At the ωB97M-V//ωB97X-D3(BJ) level, the gas-phase dissociation MoCl4(PMe3) → MoCl4 + PMe3 (remark: not checked against measurements) shows a bond strength (BDE, 0 K) of 1.43 eV.
At the transition-state theory on r2SCAN+rVV10 level, the reaction Mo(cht)(CO)3 → Mo(cht)(CO)2* + CO (Mo(cht)(CO)3 = tricarbonyl(cycloheptatriene)molybdenum) at a full inhibitor layer of trimethoxy(propyl)silane (bound by Si(nPr)(OMe)3 + H* → SiC5H13O2* + CH4O; 2.8 per nm²), less one molecule per cell, on amorphous SiO2 surface bearing 4.1 OH groups per nm² (lateral cell area 1.45 nm², under 10 Pa of gas) (remark: not checked against measurements; from a constrained structure, not a true saddle; one patch of a glass that a learned potential made; the slab has a lower form; with estimated vibrations) shows a base-10 logarithm of the per-site net rate in s⁻¹ at 150 °C, assuming no competing reactions of -8.3, a base-10 logarithm of the per-site net rate in s⁻¹ at 250 °C, assuming no competing reactions of -6.9 and a base-10 logarithm of the per-site net rate in s⁻¹ at 350 °C, assuming no competing reactions of -6.0.
According to transition-state theory on r2SCAN+rVV10, HfCl4 adsorbed on a full inhibitor layer of 2,2,6,6-tetramethyl-3,5-heptanedione (enol) (bound by Hthd → C11H19O2* + ½ H2; 1.3 per nm²), less one molecule per cell, on bare Cu(111) surface (A = 1.48 nm² per cell) (remark: not checked against measurements; with estimated vibrations) has an Arrhenius activation energy for molecular desorption (250 °C) of 1.45 eV, a log10(ν_des / s⁻¹) for desorption of the intact molecule at 250 °C of 16.8, a common logarithm of k_des in s⁻¹ for the molecularly adsorbed species leaving intact at 150 °C of -0.4, a common logarithm of k_des in s⁻¹ for the molecularly adsorbed species leaving intact at 250 °C of 2.9 and a common logarithm of k_des in s⁻¹ for the molecularly adsorbed species leaving intact at 350 °C of 5.1.
According to r2SCAN, a Ga atom (bonded to 5 O; to 4 O without the defect; 3.90 Å from the defect) at an O vacancy (charge +2; the missing O was bonded to 3 Ga; nearest metals Ga at 2.1 Å, Ga at 2.4 Å, Ga at 3.0 Å, Ga at 3.2 Å and Ga at 3.5 Å) in amorphous Ga2O3 (remark: not checked against measurements; a learned potential made the glass; the structure isn't a minimum in HSE06; includes a lasting rearrangement of the glass; without the cell's charged background, about 0.2 eV higher per unit of positive charge; with the core hole its sign may differ) has an initial-state Ga 1s core-level shift (CLS) from the mean Ga binding energy in the defect-free film of 0.16 eV and a Ga 1s BE shift (initial state only, same atom, defective minus pristine) of 0.23 eV.
At the HSE06 on r2SCAN geometries level, a Zn atom (neighbours O at 1.92, 1.94 and 1.99 Å; nearest metal Ga at 2.90 Å; 4.47 Å from the defect) with the most spin in its sphere at an O vacancy holding one H (charge 0; as H on metal; the missing O was bonded to 3 In and 1 Ga; nearest metals Ga at 1.7 Å, In at 2.0 Å, In at 2.3 Å, In at 2.5 Å and Ga at 3.4 Å) in amorphous InGaZnO4 (remark: a learned potential made the glass; this form is never the stable one in HSE06) shows an atomic s spin population ρs in the PAW sphere of 0.078 electrons, a spin-up minus spin-down p occupancy of the atom's PAW sphere of 0.062 electrons and a nd↑ − nd↓ in the atom's PAW sphere of -0.001 electrons.
According to rev-vdW-DF2, the band of the Ge-S stretch of SH bonded to Ge (one mode per cell) at the reacting site after the step H2S(g) → SH* + H* (at two bonded surface atoms (bare Ge and bare Ge)) on otherwise H-passivated (110) surface of Ge (in-plane cell area of 1.4 nm²) (remark: the product may have lower forms) has a harm. freq. of 348 cm⁻¹.
At the vdW-DF2 level, pyrrole adsorbed on bare Co(0001) (molecular adsorption, coverage 1.19 nm⁻²) (remark: the same calculation in r2SCAN+rVV10 missed its lab check) shows an E_ads (negative for stable adsorption) of -0.52 eV.
At the HSE06 on r2SCAN+rVV10 geometries level, wurtzite-structure GaN with 12.5% of its cation sites occupied by Sc (zero external stress, single Ga42Sc6N48 SQS cell, lowest-lying free (unconstrained) switching path found, 48-f.u. cell) shows a theoretical energy gap (at the transition state) of 3.23 eV.
At the PBEsol on HSE06 geometries level, Cl on C's site next to interstitial O in 4H-SiC in P63mc (4H polytype, charge 0, spin 1/2, on the quasi-cubic site of C, about Cs symmetry, nucleus: Si with 4 C at 1.90 to 1.91 Å, 3.38 Å from the atom with the most spin) (remark: the isotropic part lacks core polarization) shows a ²⁹Si Fermi contact term of -55.5 MHz and a ²⁹Si anisotropic hyperfine parameter b (with A∥ = a + 2b) of -1.85 MHz.
According to r2SCAN, a freestanding 1.12-nm-thick (101)-oriented thin film of tetragonal copper dialuminide in #140 (18 atomic planes, both surfaces ending in Al 0.34 Å above the adjacent Cu plane as cut) (remark: partly reconstructed from the ideal cut) has an electronic density of states at the Fermi energy, N(EF) of 0.313 states/(eV atom).
At the r2SCAN level, interstitial Ga (Ga_i) diffusion in orthorhombic nickel monosilicide in #62 (c > a > b) shows a net Bader charge of the Ga atom in the transition state of 0.24 e, a transition-state gallium magnetic moment of 0.0 μ_B, a relaxation volume at the saddle point of 21.0 Å3, a shortest Ga-Ni interatomic distance at the saddle point of 2.22 Å and a shortest Ga-Si interatomic distance at the saddle point of 2.33 Å.
According to DLPNO-CCSD(T)/CBS//B3LYP-D4 plus ωB97M-V/SMD solvation, neutral aqueous hydrolysis of SiF3–SnH3 (a cluster mimicking SiGeSn) at the Si–Sn bond (+3 explicit H2O, pure H2O, associative) (remark: this method missed its lab check) has a ΔG(isolated reactants → H-transfer TS4) at 25 °C of 41.1 kJ mol⁻¹ and a Gibbs energy ΔG of the post-reactive complex relative to the reactants at infinite separation (25 °C) of -55.8 kJ mol⁻¹.